Simulation summary

CdAs2 in I4122
functional: r²SCAN+rVV10
density: 5.83 g/cc
cohesive energy per atom: 2.62 eV atom⁻¹
observed: density 5.64 g/cm³ (tetragonal)

hexagonal Nb3S4 in P6_3/m
functional: r2SCAN meta-GGA
density: 4.95 g/cc
ΔE vs. competing phases: -21 meV per atom
cohesive energy per atom: 5.75 eV atom⁻¹
DOS(E_F): 0.48 per eV per atom

WMoS4 in P-3m1
functional: r²SCAN+rVV10
density: 6.18 g/cc
ΔE vs. competing phases: 6 meV per atom
cohesive energy per atom: 5.40 eV atom⁻¹

monoclinic Cd5Cu2Cs4S8 in C2
functional: r2SCAN meta-GGA
density: 4.72 g/cc
ΔE vs. competing phases: 30 meV per atom
cohesive energy per atom: 3.02 eV atom⁻¹

tetragonal SnSb2 in P4/nmm
functional: r²SCAN+rVV10
density: 7.02 g/cc
ΔE vs. competing phases: 29 meV per atom
cohesive energy per atom: 3.00 eV atom⁻¹
DOS(E_F): 0.40 per eV per atom

Ti5O in Immm
functional: r2SCAN meta-GGA
density: 4.75 g/cc
ΔE vs. competing phases: 95 meV per atom
cohesive energy per atom: 5.31 eV atom⁻¹
DOS(E_F): 0.75 per eV per atom

trigonal Cd5P2I4 in P31m
functional: r²SCAN+rVV10
density: 4.99 g/cc
ΔE vs. competing phases: 11 meV per atom
cohesive energy per atom: 2.23 eV atom⁻¹

KHf4(CN2)2F13 in P-421m
functional: r2SCAN meta-GGA
density: 5.41 g/cc
ΔE vs. competing phases: 56 meV per atom
cohesive energy per atom: 5.97 eV atom⁻¹

Sc2SiBSe in P-6m2
functional: r2SCAN meta-GGA
density: 4.37 g/cc
cohesive energy per atom: 5.46 eV atom⁻¹
DOS(E_F): 0.331 per eV per atom

cubic AuCs2Cl in Fm-3m
functional: r2SCAN meta-GGA
density: 5.47 g/cc
ΔE vs. competing phases: 27 meV per atom

monoclinic Si3As4O12 in C2
functional: r2SCAN meta-GGA
density: 3.36 g/cc
ΔE vs. competing phases: 36 meV per atom
cohesive energy per atom: 5.17 eV atom⁻¹

tetragonal CuIrTi2Ge2 in I-42d
functional: r2SCAN meta-GGA
density: 8.34 g/cc
ΔE vs. competing phases: 17 meV per atom
cohesive energy per atom: 5.30 eV atom⁻¹

alpha-Ir2PrSi2
functional: r2SCAN meta-GGA
density: 11.19 g/cc
ΔE vs. competing phases: -100 meV per atom
DOS(E_F): 0.39 per eV per atom

hexagonal V3Hf2Si in P6_3/mmc
functional: r2SCAN meta-GGA
density: 9.07 g/cc
ΔE vs. competing phases: 57 meV per atom
cohesive energy per atom: 5.57 eV atom⁻¹
DOS(E_F): 0.59 per eV per atom

hexagonal Rh3Ti2Zr3 in P6_3/mcm
functional: r2SCAN meta-GGA
density: 7.92 g/cc
ΔE vs. competing phases: 31 meV per atom
cohesive energy per atom: 6.03 eV atom⁻¹
DOS(E_F): 0.90 per eV per atom

monoclinic ZnAgSiTe3 in P2_1/c
functional: r2SCAN meta-GGA
density: 5.23 g/cc
ΔE vs. competing phases: 37 meV per atom
cohesive energy per atom: 2.87 eV atom⁻¹

orthorhombic NiWB2 in Pnma
functional: r2SCAN meta-GGA
density: 12.07 g/cc
ΔE vs. competing phases: 32 meV per atom
cohesive energy per atom: 6.59 eV atom⁻¹
DOS(E_F): 0.22 per eV per atom

orthorhombic InScCdO4 in Pnma
functional: r2SCAN meta-GGA
density: 6.57 g/cc
ΔE vs. competing phases: 76 meV per atom
cohesive energy per atom: 5.02 eV atom⁻¹

monoclinic HgSr2SbO6 in C2/m
functional: r²SCAN+rVV10
density: 6.94 g/cc
ΔE vs. competing phases: 92 meV per atom
cohesive energy per atom: 4.44 eV atom⁻¹

orthorhombic SnO2 in Pnma
functional: r2SCAN meta-GGA
density: 6.34 g/cc
ΔE vs. competing phases: 100 meV per atom
cohesive energy per atom: 4.75 eV atom⁻¹
observed: SnO2 (P42/mnm): cohesive energy 1381.1 kJ/mol, or 4.7714 eV per atom (enthalpy of atomisation at 298.15 K); SnO2 (cassiterite, P42/mnm): density 7 g/cm³ (synthetic)

Sc2W3O12 in Pbcn
functional: r2SCAN meta-GGA
density: 4.43 g/cc
ΔE vs. competing phases: -8 meV per atom
cohesive energy per atom: 6.68 eV atom⁻¹
observed: density 4440 kg/m³

orthorhombic AlGaCa2O5 in Ima2
functional: r2SCAN meta-GGA
density: 4.11 g/cc
ΔE vs. competing phases: -2 meV per atom
cohesive energy per atom: 5.73 eV atom⁻¹

FeNi in I41/amd
functional: r2SCAN meta-GGA
density: 8.42 g/cc
ΔE vs. competing phases: 47 meV per atom
DOS(E_F): 0.82 per eV per atom
observed: FeNi (tetrataenite, P4/mmm): density 8.28 g/cm³

tetragonal Be2FeSi3 in I4cm
functional: r2SCAN meta-GGA
density: 3.65 g/cc
ΔE vs. competing phases: 127 meV per atom
cohesive energy per atom: 4.40 eV atom⁻¹
DOS(E_F): 0.02 per eV per atom

MnRhSn in P63/mmc
functional: r2SCAN meta-GGA
density: 9.21 g/cc
ΔE vs. competing phases: 26 meV per atom
cohesive energy per atom: 4.38 eV atom⁻¹
DOS(E_F): 0.38 per eV per atom

orthorhombic MnZn2S3 in Imm2
functional: r2SCAN meta-GGA
density: 3.86 g/cc
ΔE vs. competing phases: 13 meV per atom
cohesive energy per atom: 3.51 eV atom⁻¹

hexagonal SnPtMg in P-62m
functional: r2SCAN meta-GGA
density: 9.78 g/cc
ΔE vs. competing phases: 86 meV per atom
cohesive energy per atom: 4.20 eV atom⁻¹
DOS(E_F): 0.32 per eV per atom

Mg3FeO4 in Pm-3m
functional: r²SCAN+U
density: 4.18 g/cc
ΔE vs. competing phases: 19 meV per atom

tetragonal Cu5Rb3Se5 in P4/nmm
functional: r²SCAN+rVV10
density: 5.51 g/cc
ΔE vs. competing phases: 35 meV per atom
cohesive energy per atom: 3.47 eV atom⁻¹
DOS(E_F): 0.51 per eV per atom

orthorhombic CuBa2F6 in Cmce
functional: r²SCAN+U+rVV10
density: 5.63 g/cc
ΔE vs. competing phases: -21 meV per atom

monoclinic TiLaSrN3 in C2/c
functional: r2SCAN meta-GGA
density: 5.27 g/cc
ΔE vs. competing phases: -16 meV per atom
cohesive energy per atom: 5.73 eV atom⁻¹

trigonal Ti5Al2Si2N10 in P-3m1
functional: r2SCAN meta-GGA
density: 4.27 g/cc
ΔE vs. competing phases: 86 meV per atom
cohesive energy per atom: 6.23 eV atom⁻¹
DOS(E_F): 0.24 per eV per atom